Computed values

formula  case  functional  remark  result
interstitial B at the Σ9 (221)[1-10] symmetric tilt grain boundary in CsCl-type NiAl  areal density of 1 B per 0.25 nm² of interface, extension normal to the interface at 0 K, in-plane cell vectors frozen, 56-site bicrystal, minimum width 4.0 Å, interfaces 14 Å apart, strain relative to the B-free bicrystal length, tensile stress positive  DFT (PBEsol)  a lower structure of the boundary may exist; not fully relaxed; a rearranged structure's, as it has already given way in part  normal traction at 30% strain 12.8 GPa
H_i at the Σ5 (310)[001] STGB in fcc Cu  areal density of 1 H per 0.20 nm² of interface, extension normal to the interface at 0 K, in-plane cell vectors frozen, 40-site bicrystal, minimum width 3.6 Å, interfaces 12 Å apart, strain relative to the H-free bicrystal length, tensile stress positive  DFT (PBEsol)  not fully relaxed  normal traction at 18% strain 11.7 GPa; normal traction at 21% strain 11.5 GPa; normal traction at 24% strain 11.8 GPa
fcc Au Σ7 (321)[-111] symmetric tilt GB with Pb substituted for Au  areal density of 1 Pb per 0.32 nm² of interface, extension normal to the interface at 0 K, in-plane cell vectors frozen, 44-site bicrystal, minimum width 5.1 Å, interfaces 12 Å apart, strain relative to the Pb-free bicrystal length, tensile stress positive  DFT (r2SCAN)  -  normal traction at 0% strain -3.9 GPa; normal traction at 3% strain 1.3 GPa; normal traction at 6% strain 4.7 GPa; normal traction at 9% strain 7.0 GPa; normal traction at 9.75% strain 7.0 GPa; normal traction at 10.5% strain 6.6 GPa
interstitial C at the Σ5 (310)[001] symmetric tilt grain boundary in bcc Mo  areal density of 1 C per 0.31 nm² of interface, extension normal to the interface at 0 K, in-plane cell vectors frozen, 52-site bicrystal, minimum width 5.2 Å, interfaces 13 Å apart, strain relative to the C-free bicrystal length, tensile stress positive  RPBE  -  normal traction at 0% strain -3.2 GPa; normal traction at 3% strain 8.3 GPa; normal traction at 6% strain 17.6 GPa; normal traction at 9% strain 24.5 GPa; normal traction at 12% strain 29.1 GPa; normal traction at 12.75% strain 25.6 GPa
fcc Al Σ7 (321)[-111] symmetric tilt GB with Pb substituted for Al  areal density of 1 Pb per 0.30 nm² of interface, extension normal to the interface at 0 K, in-plane cell vectors frozen, 52-site bicrystal, minimum width 4.9 Å, interfaces 14 Å apart, strain relative to the Pb-free bicrystal length, tensile stress positive  DFT (PBEsol)  not fully relaxed  normal traction at 20.25% strain 4.9 GPa; normal traction at 21% strain 5.0 GPa
Th_Ir at the fcc Ir Σ9 (221)[1-10] symmetric tilt grain boundary  areal density of 1 Th per 0.45 nm² of interface, extension normal to the interface at 0 K, in-plane cell vectors frozen, 76-site bicrystal, minimum width 5.4 Å, interfaces 13 Å apart, strain relative to the Th-free bicrystal length, tensile stress positive  RPBE  not fully relaxed; a rearranged structure's, as it has already given way in part  normal traction at 18% strain 13.0 GPa